Simulation summary

G0W0 from r2SCAN run on wurtzite-derived MoZn3N4, start: r²SCAN, carriers: holes finished: hole mass by G0W0, in the lightest direction = 1.20 mₑ, hole mass by G0W0, in the heaviest direction = 1.68 mₑ, assured density-of-states mass of the holes by G0W0 = 1.40 mₑ, complexity factor of the holes by G0W0 = 0.9, assured complexity factor of the holes by G0W0 = 0.9
G0W0 from r2SCAN run on epsilon-In2S3, start: r²SCAN, carriers: holes finished: hole mass by G0W0, in the lightest direction = 0.86 mₑ, hole mass by G0W0, in the heaviest direction = 1.02 mₑ, assured density-of-states mass of the holes by G0W0 = 3.09 mₑ, complexity factor of the holes by G0W0 = 6.3, assured complexity factor of the holes by G0W0 = 6.3